Simulation summary

Compound; System; Theory; Remark; Nuclear quadrupole coupling constant C_Q of ¹⁷O [MHz]
a-InGaZnO4 cooled at a rate of 270 × 10¹² K/s; "O atom (bonded to 2 In and 1 Ga; 2.59 Å from the defect) at interstitial H (charge -1; as a hydroxyl; nearest metals Ga at 2.4 Å, In at 2.5 Å, Zn at 2.5 Å, In at 2.8 Å and In at 2.8 Å)"; HSE06 on r²SCAN geometries; "such values missed their lab check; a learned potential made the glass; metals trap two of the electrons, and in HSE06 such forms are almost never as stable as charge +1; includes a lasting rearrangement of the glass"; 5.17